Simulation summary

We ran r2SCAN+rVV10 on one H2O molecule in Si-rich a-SiN:H with 13 at.% H (Si52N56H16 model) (remark: not checked against measurements; the glass is a bond-switching model; for the intact gas, which may also react with the glass; may be too low, as a cell with no path isn't counted) and found that its barrier to permeation (highest point of the easiest path through the glass, relative to the free gas, median from one cell) is 4.20 eV, its barrier to permeation with zero-point energy (highest point of the easiest path through the glass, relative to the free gas, median from one cell) is 4.28 eV, its barrier to diffusion (highest point of the easiest path through the glass, relative to the lowest site, median from one cell) is 4.82 eV and its barrier to diffusion with zero-point energy (highest point of the easiest path through the glass, relative to the lowest site, median from one cell) is 4.79 eV.

We ran HSE06 on r2SCAN geometries on a Ga atom (bonded to 5 O; to 4 O without the defect; 3.25 Å from the defect) at an O vacancy (charge 0; the missing O was bonded to 1 Ga and 2 Zn; nearest metals Ga at 1.5 Å, Zn at 1.7 Å, Zn at 1.9 Å, Ga at 2.7 Å and Ga at 2.7 Å) in a-InGaZnO4 model prepared by cooling at 270 K/ps (remark: such values missed their lab check; a learned potential made the glass; includes a lasting rearrangement of the glass) and found that its ⁷¹Ga quadrupole coupling constant (C_Q) is -17.8 MHz.

When the gas-phase dissociative electron attachment e⁻ + Si(OH)2(OMe)2 → Si(OH)2(OMe) + OCH3⁻ is calculated with CCSD(T)//ωB97X-D3(BJ) (remark: not checked against measurements), the 0 K thermochemical threshold energy is 3.87 eV.

We ran PBE0-D3(BJ)//ωB97X-D3(BJ) on the gas-phase ion-pair formation e⁻ + ZrCl2(NMe2)2 → ZrCl(NMe2)2⁺ + Cl⁻ + e⁻ (remark: not checked against measurements) and found that its 0 K thermochemical threshold energy is 7.54 eV.

When gaseous SiF4(NH3) (name: amminetetrafluorosilicon) is calculated with binary-encounter-Bethe (BEB) theory on Hartree-Fock orbitals with an ωB97M-V threshold (remark: not checked against measurements; its ionization threshold is unsure), the Maxwell-averaged electron ionisation rate coefficient ⟨σv⟩ at Te = 2 eV is 1.8e-17 m³/s, the Maxwell-averaged electron ionisation rate coefficient ⟨σv⟩ at Te = 3 eV is 2.9e-16 m³/s, the Maxwell-averaged electron ionisation rate coefficient ⟨σv⟩ at Te = 5 eV is 3.6e-15 m³/s and the Maxwell-averaged electron ionisation rate coefficient ⟨σv⟩ at Te = 10 eV is 3.2e-14 m³/s.

We ran r2SCAN + transition-state theory with r2SCAN vibrations on Ta on Si's site paired with one Si vacancy in Ta2Si (space group I4/mcm) (remark: this method missed its lab check on diffusion in compounds; a lower path may exist) and found that its base-10 logarithm of the point-defect diffusivity (cm²/s) at 300 °C for migration within the basal plane is -56.6.

When the gas-phase reaction Ti(MeCp)(OH)3 → Ti(MeCp)(OH)2 + OH is calculated with a collision-limit estimate on PBE0-D3(BJ) (remark: not checked against measurements), the upper-bound log10 k(p→∞) at 200 °C, with k in s⁻¹ is -23.9, the upper-bound log10 k(p→∞) at 300 °C, with k in s⁻¹ is -16.6 and the upper-bound log10 k(p→∞) at 400 °C, with k in s⁻¹ is -11.5.

When the H–La complex (H_i–La_Hf) in monoclinic hafnium oxide (net spin moment: 0 μB for charge 0, 1 μB for charge -1) is calculated with DD-r2SCAN (remark: one charge is never the lowest (negative U); from an extrapolated curve; such values missed their lab check), the Franck–Condon relaxation energy in charge state -1 after a vertical transition from charge state 0 is 0.99 eV and the dimensionless Huang–Rhys coupling constant S for the defect relaxing in charge state -1 from its charge 0 geometry is 27.

When a rocksalt (RS) GaN supercell with 12.5 substitutional Zn atoms per 100 cation sites and 4.17 compensating vacancies per 100 N sites (0 GPa, Ga42Zn6N46 quasirandom supercell, single configuration) is calculated with HSE06 on r2SCAN+rVV10 geometries (remark: this method missed its lab check), the computed energy band gap (counting any defect levels) is 1.99 eV.

When the reaction MoCl5 → MoCl4* + Cl* at a full inhibitor layer of ethanethiol (bound by EtSH → C2H5S* + ½ H2; 5.9 per nm²), less one molecule per cell, on clean Mo(110) (surface cell area 1.54 nm²) is calculated with r2SCAN+rVV10 (remark: not checked against measurements; the inhibitors move aside, over an unknown barrier), the ΔEr for forming the adsorbed products from the non-interacting reactants is -4.09 eV.

When an H atom (of a hydroxyl; nearest O at 0.971 and 2.31 Å; its O has Ga at 1.89 Å (which has 4 O), In at 2.28 Å (6 O)) at an O vacancy holding two H (charge +2; as one H on metal and a hydroxyl; the missing O was bonded to 1 In and 2 Ga; nearest metals Ga at 1.8 Å, Ga at 1.9 Å, In at 2.4 Å, Ga at 3.4 Å and In at 3.8 Å) in amorphous ternary oxide containing indium and gallium in a mole ratio of 1 to 1 is calculated with HSE06 on r2SCAN geometries (remark: such values missed their lab check, which had only other elements; a learned potential made the glass), the ²H quadrupole coupling constant C_Q is 0.284 MHz and the quadrupolar asymmetry parameter ηQ is 0.05.

We ran LDA on tetragonal Hf0.5Zr0.5O2 in P42/nmc with W at 12.5% of the cation sites and cation vacancies at 6.25% of the cation sites for charge neutrality (0 GPa, Zr14Hf12W4O64 quasirandom supercell, single configuration) (remark: the same calculation in r2SCAN+rVV10 missed its lab check; the polar phase is strongly distorted; the tetragonal cell is distorted, and is tetragonal only on average) and found that its relative energy with respect to the ferroelectric Pca2_1 phase is -25.7 meV per formula unit.

We ran HSE06 on r2SCAN+rVV10 geometries on the perovskite modification of NaTaO3 ((001) thin film at a biaxial misfit strain of 0%, Pnma symmetry) (remark: not checked against measurements) and found that its computed energy band gap is 4.29 eV.

When H2* + F* → HF* + H* on Ir(111) is calculated with rev-vdW-DF2 (remark: not checked against measurements), the reaction energy at infinite separation of the adsorbed species is -0.87 eV.

When Al0.75Sc0.25N (wurtzite), O content 6.25% of anion sites, compensating cation vacancies 2.08% of cation sites (0 GPa, Al35Sc12N45O3 quasirandom supercell, single configuration) is calculated with HSE06 (remark: this method missed its lab check), the computed energy band gap (counting any defect levels) is 4.65 eV.

We ran PBE0-D3(BJ)//ωB97X-D3(BJ) on gaseous OsO2Cl⁺ (singlet, cation of: chlorodioxoosmium) and found that its Eel(S = 1) − Eel(S = 0) is 0.41 eV.